Calculated properties

crystal  case  method  remark  result
slab of Si(111) whose top-layer atoms are each capped with one Br  etch step (*Si)3SiBr + H2O(g) → (*Si)3Si(OH) + HBr(g) (H2O replacing Br), 1.15 nm² supercell  HSE06-D3(BJ)//r²SCAN+rVV10  r2SCAN+rVV10 missed its lab check on barriers; a higher saddle may lie on the way  activation barrier (from the adsorbed state) 1.68 eV; transition-state energy (relative to the separated reactants) 1.54 eV; reverse barrier (from the adsorbed products) 1.61 eV
α-cristobalite SiO2(101) surface with 4.9 single silanol groups/nm²  reaction O-AlEt2* + H2 → O-AlHEt* + C2H6 (co-reactant's ligand exchange; following O-H* + AlEt3 → O-AlEt2* + C2H6; the grafted Al is bonded to one O and one OH of the surface), 1.63 nm² surface cell  HSE06-D3(BJ)//r²SCAN+rVV10  r2SCAN+rVV10 missed its lab check on barriers  activation barrier (from the adsorbed state) 1.58 eV; transition-state energy (relative to the separated reactants) 1.49 eV; reverse barrier (from the adsorbed products) 1.45 eV
Ge(100)-2×1 with both atoms of every dimer capped by a single H  reaction Ge-H* + SiH(NMe2)3 → Ge-SiH(NMe2)2* + HNMe2 (ligand exchange on a hydrogen-ended surface), surface cell area 1.28 nm²  HSE06-D3(BJ)//r²SCAN+rVV10  not checked against measurements  activation barrier (from the adsorbed state) 0.74 eV; transition-state energy (relative to the separated reactants) 0.04 eV; reverse barrier (from the adsorbed products) 0.23 eV
(0001) surface of α-Al2O3, hydroxylated with 15.3 bridging OH per nm²  reaction O-H* + WCl6 → O-WCl5* + HCl (first ligand exchange), 1.37 nm² surface cell  HSE06-D3(BJ)//r²SCAN+rVV10  r2SCAN+rVV10 missed its lab check on barriers; a higher saddle may lie on the way; the saddle covers only a later part of the step  activation barrier (from the start of the path) 0.21 eV; transition-state energy (relative to the separated reactants) -1.05 eV